[ωB97X-D3(BJ)] gaseous GaCl2(OH)⁺, doublet, cation of: dichloro(hydroxo)gallium: min. Ga-Cl distance (centre to ligand) = 2.037 Å, largest Ga–Cl separation between centre and ligand = 2.119 Å, interatomic distance d(Ga-O) = 1.878 Å, Cl-Ga-Cl bond angle = 148 degrees, min ∠Cl-Ga-O = 78 degrees, largest Cl–Ga–O bond angle = 133 degrees
[PBE0-D3(BJ)] gaseous [GaCl2I]2: minimum Ga-Cl distance from the central atom to a ligand = 2.116 Å, d_max(Ga-Cl), center to ligand = 2.326 Å, d_Ga-I (central atom-ligand bond) = 2.452 Å, q_IAO of the central Ga = 0.57 e, Bader charge of the central Ga atom = 1.47 e, interatomic distance between the two central atoms = 3.276 Å
[PBE0-D3(BJ)] gaseous GaCl2(OCH2CF3): minimum Ga-Cl distance from the central atom to a ligand = 2.095 Å, d_max(Ga-Cl), center to ligand = 2.109 Å, d_Ga-O (central atom-ligand bond) = 1.770 Å, q_IAO of the central Ga = 0.98 e, Bader charge of the central Ga atom = 1.72 e
[ωB97X-D3(BJ)] gaseous GaCl2(PH3)⁻, singlet, in loosely held pieces, anion of: dichloro(phosphine)gallium: closest Ga-Cl distance = 2.382 Å, interatomic distance d(Ga-P) = 3.275 Å